First-principles data

## Ag8MgAl7O16 in C2/m
r2SCAN results
volume per atom: 11 Å3/atom

## Al8Mo11ReN24 in Amm2, orthorhombic
PBEsol results
volume per atom: 10 Å3/atom